compound  case  functional  remark  N_α − N_β at R = 0.7 Å  N_α − N_β at R = 0.8 Å  N_α − N_β at R = 1.8 Å
La + Re system (two neutral atoms in free space)  lowest electronic state found, spin-unrestricted  scalar-relativistic LDA  unlike r2SCAN's  2  2  0.00